Simulation summary

D022 Pd3In
functional: PET-OMat-S (machine-learned potential)
lowest optical phonon at the zone centre (negative if imaginary): 122.6 cm⁻¹

Na2ThCl6 (P-31m)
functional: HSE06+D3(BJ)
theoretical band gap: 6.40 eV

TiRuAl2 (P-6m2)
functional: BEEF-vdW
lowest optical phonon at the zone centre (negative if imaginary): 135.3 cm⁻¹

Ti7Cr (Cmmm)
functional: PBEsol
formation energy: 0.03 eV per atom